Simulation summary

Q: What does rev-vdW-DF2//r²SCAN+rVV10 give for WO2Cl2/α-cristobalite SiO2(101), single-silanol density 4.9 nm⁻² (coverage 0.61 per nm², intact) (remark: the same calculation in r2SCAN+rVV10 missed its lab check)?
A: The E_ad (negative values indicate attraction to the surface) is -0.72 eV.

Task: estimate the RPA@PBEsol//r²SCAN+rVV10 result for Si(100)-(2×1) with one NH2 and one H on each dimer (NH2 all on the same side of the row) and adsorbed HF (coverage 0.85 per nm², intact) (remark: not checked against measurements).
Answer: E_ad (negative values indicate attraction to the surface) -0.60 eV

Q: What does HSE06-D3//r²SCAN+rVV10 give for H2O on amorphous Al2O3 with 7.2 OH/nm² (coverage 0.90 per nm², intact) (remark: not checked against measurements; one small patch, and a learned potential made the glass; the surface is metastable, as it has a lower form)?
A: The E_ad (negative values indicate attraction to the surface) is -0.82 eV.

Q: What does RPA+rSE@PBEsol//r²SCAN+rVV10 give for SiH3(NMe2) adsorbed on amorphous HfO2 with 6.7 OH per nm² (coverage 0.84 per nm², intact) (remark: not checked against measurements; one small patch, and a learned potential made the glass)?
A: The E_ad (negative values indicate attraction to the surface) is -1.12 eV.